Calculated properties

At the r2SCAN+rVV10 with HSE06 band edges level, the hexagonal C(0001)/CaPtF6(01-12) interface (remark: this method failed a lab check: a barrier's change between two metals on one substrate) shows a Schottky barrier Φ_n of 0.66 eV and a Schottky barrier Φ_p of 3.99 eV.